Simulation summary

## Rh(CH2CHCH2)3 adsorbed on Rh(100)
RPBE//rev-vdW-DF2 results
remark: the same calculation in rev-vdW-DF2 missed its lab check on binding energies; a bond is so stretched that an adsorbate may be little more than its pieces
harmonic-oscillator adsorption free energy at 10 Pa, 200 °C: -0.24 eV
harmonic-oscillator adsorption free energy at 10 Pa, 300 °C: 0.05 eV
harmonic-oscillator adsorption free energy at 10 Pa, 400 °C: 0.34 eV

## AlH₂(Me-amd) on Al/Ni-terminated NiAl(110), Me-amd: N,N'-dimethylacetamidinate
rev-vdW-DF2 results
remark: this method missed its lab check on binding energies
harmonic-oscillator adsorption free energy at 10 Pa, 400 °C: -0.31 eV

## O₂ on Al/Cu-terminated θ-CuAl₂(101)
RPBE//rev-vdW-DF2 results
remark: the same calculation in rev-vdW-DF2 missed its lab check on binding energies; some starts fell apart, so it may be short-lived
harmonic-oscillator adsorption free energy at 10 Pa, 200 °C: -1.12 eV
harmonic-oscillator adsorption free energy at 10 Pa, 300 °C: -0.87 eV
harmonic-oscillator adsorption free energy at 10 Pa, 400 °C: -0.63 eV

## Al(CH₃)BrCl adsorbed on Al-terminated D023-ZrAl₃(110)
r²SCAN+rVV10//rev-vdW-DF2 results
remark: the same calculation in rev-vdW-DF2 missed its lab check on binding energies
harmonic-oscillator adsorption free energy at 10 Pa, 200 °C: -0.76 eV
harmonic-oscillator adsorption free energy at 10 Pa, 300 °C: -0.49 eV
harmonic-oscillator adsorption free energy at 10 Pa, 400 °C: -0.23 eV

## adsorbed Mo(CO)₆ on the Mo–Si-terminated t-MoSi₂(110) surface (t = tetragonal)
rev-vdW-DF2 results
remark: this method missed its lab check on binding energies
harmonic-oscillator adsorption free energy at 10 Pa, 200 °C: 0.19 eV
harmonic-oscillator adsorption free energy at 10 Pa, 300 °C: 0.47 eV
harmonic-oscillator adsorption free energy at 10 Pa, 400 °C: 0.75 eV

## cyclo[CH₂CH₂CH₂CH₂CH₂]* on Si-terminated HfSi(210) (b < c < a setting)
rev-vdW-DF2 results
remark: this method missed its lab check on binding energies
harmonic-oscillator adsorption free energy at 10 Pa, 200 °C: 0.63 eV
harmonic-oscillator adsorption free energy at 10 Pa, 300 °C: 0.87 eV
harmonic-oscillator adsorption free energy at 10 Pa, 400 °C: 1.11 eV

## Ni(iPr-amd)2 adsorbed on Al-terminated Ni2Al3(10-11), iPr-amd: N,N'-diisopropylacetamidinate
r²SCAN+rVV10//rev-vdW-DF2 results
remark: the same calculation in rev-vdW-DF2 missed its lab check on binding energies; some starts fell apart, so it may be short-lived
harmonic-oscillator adsorption free energy at 10 Pa, 200 °C: -3.43 eV
harmonic-oscillator adsorption free energy at 10 Pa, 300 °C: -3.05 eV
harmonic-oscillator adsorption free energy at 10 Pa, 400 °C: -2.67 eV

## IrO₂/Ir(100) adsorption system
RPBE//rev-vdW-DF2 results
remark: the same calculation in rev-vdW-DF2 missed its lab check on binding energies
harmonic-oscillator adsorption free energy at 10 Pa, 200 °C: -2.34 eV
harmonic-oscillator adsorption free energy at 10 Pa, 300 °C: -2.05 eV
harmonic-oscillator adsorption free energy at 10 Pa, 400 °C: -1.77 eV

## Al(CH3)3 adsorbed on Al/Ru-terminated RuAl(110)
rev-vdW-DF2 results
remark: this method missed its lab check on binding energies
harmonic-oscillator adsorption free energy at 10 Pa, 200 °C: -0.44 eV
harmonic-oscillator adsorption free energy at 10 Pa, 300 °C: -0.15 eV
harmonic-oscillator adsorption free energy at 10 Pa, 400 °C: 0.13 eV

## MoBr₄ adsorbed on the (110) facet of Mo₅Si₃ with Si as the terminating layer
r²SCAN+rVV10//rev-vdW-DF2 results
remark: the same calculation in rev-vdW-DF2 missed its lab check on binding energies; some starts fell apart, so it may be short-lived
harmonic-oscillator adsorption free energy at 10 Pa, 200 °C: -1.58 eV
harmonic-oscillator adsorption free energy at 10 Pa, 300 °C: -1.29 eV
harmonic-oscillator adsorption free energy at 10 Pa, 400 °C: -1.01 eV